Calculated properties

Q: What does r2SCAN meta-GGA give for a neutral Al vacancy (site 3 of 6) in Ru3CuAl6 (Amm2) (30-atom cell)?
A: The average nearest-neighbor outward relaxation at the defect site is -0.051 Å and the maximum host-atom displacement is 0.208 Å.

Task: estimate the r2SCAN+D3(BJ) result for a neutral Sn-on-S antisite (site 1 of 5) in Mo3S5Se3Sn (P3m1) (36-atom cell).
Answer: average nearest-neighbor outward relaxation at the defect site 0.147 Å and maximum host-atom displacement 0.206 Å

Task: estimate the r2SCAN meta-GGA result for a neutral O vacancy (5-fold site) in CaO2Zn (Pnma) (32-atom cell) (remark: doubtful: the result may have an error that comes from the set-up or the analysis).
Answer: average nearest-neighbor outward relaxation at the defect site -0.231 Å

Task: estimate the r2SCAN meta-GGA result for a neutral Se vacancy (site 3 of 3) in SSe6Zn7 (Imm2) (28-atom cell).
Answer: average nearest-neighbor outward relaxation at the defect site -0.315 Å and maximum host-atom displacement 0.675 Å

Q: What does r2SCAN meta-GGA give for a neutral Ag vacancy (3-fold site) in Ag5Cl2PS4 (Cm) (36-atom cell)?
A: The average nearest-neighbor outward relaxation at the defect site is -0.129 Å and the maximum host-atom displacement is 0.655 Å.

Task: estimate the r2SCAN meta-GGA result for a neutral Rh-on-S antisite (site 2 of 4) in kingstonite (Rh3S4) (42-atom cell).
Answer: average nearest-neighbor outward relaxation at the defect site 0.113 Å and maximum host-atom displacement 0.126 Å

Q: What does r2SCAN meta-GGA give for a neutral I vacancy (site 1 of 2) in Sc7NiI12 (R-3) (40-atom cell)?
A: The average nearest-neighbor outward relaxation at the defect site is 0.225 Å and the maximum host-atom displacement is 0.360 Å.

Task: estimate the r2SCAN meta-GGA result for a neutral Cu-on-Ag antisite (next to 8 Ag and 4 Cu) in Ag4Cu (I4/mmm) (25-atom cell).
Answer: average nearest-neighbor outward relaxation at the defect site -0.059 Å and maximum host-atom displacement 0.108 Å

Task: estimate the r2SCAN meta-GGA result for a neutral Ca vacancy in Ca6InO8 (Fm-3m) (30-atom cell).
Answer: average nearest-neighbor outward relaxation at the defect site 0.141 Å and maximum host-atom displacement 0.154 Å

Task: estimate the r2SCAN meta-GGA result for a neutral Ca vacancy (14-fold site) in Ca2Ir2GeSi (P4mm) (24-atom cell).
Answer: average nearest-neighbor outward relaxation at the defect site -0.021 Å and maximum host-atom displacement 0.119 Å

Q: What does HSE06 hybrid DFT give for a neutral Mn vacancy in α-PbO2-type manganese(II) fluoride (24-atom cell)?
A: The average nearest-neighbor outward relaxation at the defect site is 0.252 Å and the maximum host-atom displacement is 0.366 Å.

Q: What does r2SCAN meta-GGA give for a neutral In-on-Nb antisite (site 2 of 4) in InNb15 (Pm-3m) (32-atom cell)?
A: The average nearest-neighbor outward relaxation at the defect site is 0.029 Å and the maximum host-atom displacement is 0.134 Å.

Q: What does r2SCAN meta-GGA give for a neutral Ga-on-Sc antisite (8-fold site) in Sc4PdCu2Ga (R-3m) (32-atom cell)?
A: The average nearest-neighbor outward relaxation at the defect site is -0.071 Å and the maximum host-atom displacement is 0.303 Å.

Task: estimate the r2SCAN meta-GGA result for a neutral Br-on-In antisite (site 2 of 2) in CaIn2PbBr6 (R3) (30-atom cell).
Answer: average nearest-neighbor outward relaxation at the defect site -0.043 Å and maximum host-atom displacement 0.673 Å

Q: What does r2SCAN meta-GGA give for a neutral Ag vacancy (12-fold site) in Ag4CuIn (P4/mmm) (24-atom cell)?
A: The average nearest-neighbor outward relaxation at the defect site is -0.037 Å and the maximum host-atom displacement is 0.068 Å.

Task: estimate the r2SCAN+rVV10 result for a neutral Se vacancy (site 1 of 4) in ordered PtS0.75SeTe0.25 (Cm) (24-atom cell).
Answer: average nearest-neighbor outward relaxation at the defect site 0.057 Å and maximum host-atom displacement 0.102 Å